First-principles data

Calculations on Sc4S3 (Cmmm) with r²SCAN yield a phonon-limited resistivity at 300 K along the most conductive direction (r2SCAN, with any spin-orbit correction) of 37.34 μΩ·cm.